| formula | symmetry | theory | enthalpy of formation [eV per atom] |
|---|---|---|---|
| orthorhombic SnPbSi<sub>2</sub>O<sub>8</sub> | Cmmm | DFT-LDA | -2.2 |
| rhombohedral Nb<sub>3</sub>WNi<sub>2</sub>Al<sub>6</sub> | R3m | GGA-PBEsol | -0.5 |